Cs3O4RbSn (P2_1/c) by DFT (r2SCAN) => volume 25 Å³/atom